First-principles data

Compound  System  Functional  Remark  Result
Al3Sc (L12, Cu3Au structure type), Σ5 (210)[001] symmetric tilt GB, Co on Sc site  substituted for Sc where the boundary is most open, one solute atom per 1.12 nm² of grain boundary  DFT-r2SCAN  not checked against measurements; the solute relaxes over 1 Å off that site  impurity segregation energy with respect to a substitutional lattice site in bulk Al3Sc (negative if bound) -0.56 eV
Al-site Sc at the commensurate Al3Sc(111)/TiN(111) heterointerface, N-terminated on the TiN side  0.87 nm² per antisite atom, 1:4 surface unit cells, rotation angle 0°, misfit strains of -3.4% and -3.4% taken up by TiN  RPBE  not checked against measurements; an idealized interface, with no sites tried inside the TiN  E_seg,min (from a substitutional site in bulk Al3Sc, negative if bound) -1.54 eV